Calculated properties

When VMo3Ga2C2 (P3m1) is calculated with r2SCAN, the plasma energy is 4.51 eV, the RMS Fermi velocity is 4.42 ×10⁵ m/s, the product of electrical resistivity ρ and carrier mean free path λ is 11.3 ×10⁻¹⁶ Ω m², the minimum plasma frequency is 2.12 eV, the largest principal value of ωp is 5.31 eV and the ρλ along the most favorable axis is 8.36 ×10⁻¹⁶ Ω m².